* Al₂Ga₂N₃P (Pm): DFT (LDA) (remark: doubtful: it includes the strain energy of another functional's geometry) excess enthalpy over a mechanical mixture of Pm Al₄N₃P and Pm Ga₄N₃P 3.126 meV atom⁻¹